AlN(10$\bar{1}$0), initially unterminated, after 4.3 N/nm² were exchanged for 3 Br each, 0.93 nm² supercell; r²SCAN+rVV10 (remark: a rebuilt layer, which a real surface needn't reach); shift of the vacuum level from the unmodified surface (against the potential deep in the slab): 2.57 eV
Si0.5Ge0.5(100)-(2×1), with one Cl on each dimer atom, after adsorbing 6.5 O per nm², 1.23 nm² cell; RPBE//r²SCAN+rVV10 (remark: a rebuilt layer, which a real surface needn't reach; one random arrangement of the alloy; r2SCAN+rVV10 missed its lab check on level shifts); shift of the vacuum level from the unmodified surface (against the potential deep in the slab): -0.21 eV
4H-SiC(0001) with 1 ML of OH atop Si, after OH-to-Cl exchange at 3.1 sites per nm², 0.98 nm² supercell; rev-vdW-DF2//r²SCAN+rVV10 (remark: on the hexagonally stacked one of this polytype's two terraces; r2SCAN+rVV10 missed its lab check on level shifts; the starting surface has a lower form); shift of the vacuum level from the unmodified surface (against the potential deep in the slab): 0.37 eV
β-Si$_{3}$N$_{4}$(0001) bearing 6.0 NH$_{2}$ and 6.0 NH per nm², following the adsorption of 2.7 HF per nm², 1.50 nm² supercell; HSE06//r²SCAN+rVV10; shift of the vacuum level from the unmodified surface (against the potential deep in the slab): 0.54 eV
initially bare bixbyite In2O3(111), after adsorbing 10.1 HF per nm², 1.78 nm² cell; RPBE//r²SCAN+rVV10 (remark: a rebuilt layer, which a real surface needn't reach); shift of the vacuum level from the unmodified surface (against the potential deep in the slab): 0.57 eV
hydroxylated bixbyite Y2O3(111), with 3.1 bridging OH per nm², after replacing 2.1 OH per nm² by Cl, 1.94 nm² cell; r²SCAN+rVV10; shift of the vacuum level from the unmodified surface (against the potential deep in the slab): 1.28 eV
hydroxylated monoclinic HfO2(-111), with 2.3 terminal OH and 2.3 bridging OH per nm², after adsorbing 4.6 HF per nm², 1.31 nm² cell; rev-vdW-DF2//r²SCAN+rVV10 (remark: a rebuilt layer, which a real surface needn't reach); shift of the vacuum level from the unmodified surface (against the potential deep in the slab): -0.49 eV
HF/fluorinated α-Al$_{2}$O$_{3}$(0001), θ(HF) = 1.5 nm⁻², bridging F before adsorption 15.3 nm⁻², 1.37 nm² supercell; RPBE//r²SCAN+rVV10 (remark: a rebuilt layer, which a real surface needn't reach); shift of the vacuum level from the unmodified surface (against the potential deep in the slab): -0.69 eV
reorganized amorphous SiO$_{2}$ surface with F after removal of 2.8 O/nm² and addition of 2 F in place of each, 1.45 nm² supercell; RPBE//r²SCAN+rVV10 (remark: one patch of a glass that a learned potential made); shift of the vacuum level from the unmodified surface (against the potential deep in the slab): 0.03 eV
rearranged form of fluorinated rutile TiO2(110), with terminal F and bridging F, after replacing 1.7 O per nm² by 2 F each, 1.15 nm² supercell; RPBE//r²SCAN+rVV10 (remark: a rebuilt layer, which a real surface needn't reach; sensitive to the slab's thickness); shift of the vacuum level from the unmodified surface (against the potential deep in the slab): 0.00 eV
InP(110) + 2.7 H/nm² (adsorbed on the bare surface), 1.47 nm² supercell; RPBE//r²SCAN+rVV10 (remark: r2SCAN+rVV10 missed its lab check on level shifts); shift of the vacuum level from the unmodified surface (against the potential deep in the slab): -0.05 eV
Si(110) with one H on every top Si atom after H→Br exchange of 9.6 per nm², 1.25 nm² supercell; HSE06//r²SCAN+rVV10 (remark: a rebuilt layer, which a real surface needn't reach; r2SCAN+rVV10 missed its lab check on level shifts); shift of the vacuum level from the unmodified surface (against the potential deep in the slab): 1.08 eV
initially bare wurtzite ZnO(10$\bar{1}$0) with 0.7 × 10¹⁴ O cm⁻² each replaced by 2 Br, 1.34 nm² supercell; RPBE//r²SCAN+rVV10; shift of the vacuum level from the unmodified surface (against the potential deep in the slab): 0.27 eV
initially bare monoclinic ZrO$_{2}$ ($\bar{1}$11) surface after exchanging 6.8 O nm⁻² for 2 Br apiece, 1.33 nm² supercell; RPBE//r²SCAN+rVV10 (remark: a rebuilt layer, which a real surface needn't reach); shift of the vacuum level from the unmodified surface (against the potential deep in the slab): 1.37 eV
initially bare diamond(100), with symmetric dimers (2×1), after adsorbing 19.8 H per nm², 1.01 nm² cell; RPBE//r²SCAN+rVV10 (remark: a rebuilt layer, which a real surface needn't reach; r2SCAN+rVV10 missed its lab check on level shifts; r2SCAN+rVV10's magnetism here may be an artefact); shift of the vacuum level from the unmodified surface (against the potential deep in the slab): -2.72 eV
hydroxylated rutile SnO2(110), with 4.7 terminal OH and 4.7 bridging OH per nm², after adsorbing 4.7 HF per nm², 1.29 nm² cell; RPBE//r²SCAN+rVV10 (remark: sensitive to the slab's thickness); shift of the vacuum level from the unmodified surface (against the potential deep in the slab): -0.13 eV
initially bare amorphous InGaZnO4, after adsorbing 12.0 H per nm², 1.16 nm² cell; RPBE//r²SCAN+rVV10 (remark: a rebuilt layer, which a real surface needn't reach; one patch of a glass that a learned potential made); shift of the vacuum level from the unmodified surface (against the potential deep in the slab): -0.76 eV
monolayer MoS2, after replacing 8.6 S per nm² by F, 1.40 nm² cell; HSE06//r²SCAN+rVV10 (remark: a rebuilt layer, which a real surface needn't reach); shift of the vacuum level from the unmodified surface (against the potential deep in the slab): -0.26 eV
OH-terminated a-Ta$_{2}$O$_{5}$ with 3.1 HF/nm² adsorbed (rearranged structure), 1.27 nm² supercell; rev-vdW-DF2//r²SCAN+rVV10 (remark: one patch of a glass that a learned potential made); shift of the vacuum level from the unmodified surface (against the potential deep in the slab): 0.40 eV
a rearranged form of bare β-Ga2O3(010), after replacing 10.2 O per nm² by S, 1.37 nm² cell; r²SCAN+rVV10 (remark: a rebuilt layer, which a real surface needn't reach); shift of the vacuum level from the unmodified surface (against the potential deep in the slab): -0.35 eV
clean p(2×2)-reconstructed Ge(100) surface with asymmetric (buckled) dimers after uptake of 3.1 F atoms/nm², 1.28 nm² supercell; rev-vdW-DF2//r²SCAN+rVV10 (remark: r2SCAN+rVV10 missed its lab check on level shifts); shift of the vacuum level from the unmodified surface (against the potential deep in the slab): 1.15 eV